scheelite-type lithium scandium tetrafluoride; r2SCAN; shear modulus: 34 GPa; Young's modulus: 92 GPa
mercurous oxide (P-1); rVV10; density: 11.40 g/cm³
La3CaN (Pm-3m); r2SCAN; volume: 29.8 Å³ per atom
AlGaSb2 (P3m1), gap: own, wavelength: 589, thickness: 500; r2SCAN with independent particles and r2SCAN's gap, at long wavelengths; long-wave refractive index by independent particles: 3.52; long-wave birefringence by independent particles: 0.012
PaB12 (Fm-3m), wavelength: 633, thickness: 10; r2SCAN, from the optical spectrum; plasma energy of the free electrons: 4.56 eV
La4BiO9S3H (Pm); r2SCAN; magnetic moment: 0.00 μB per atom
tetragonal palladium monoxide; HSE06; calculated least direct gap: 0.97 eV; density: 8.22 g/cm³; energy above competing phases: -211 meV/atom; vs measured: optical gap 0.8 eV (298 K, Kramers-Kronig analysis), density 8.3 g/cm³ (tetragonal, 298 K)
2H-molybdenum sulfide selenide; r2SCAN+D4; magnetic moment: 0.00 μB per atom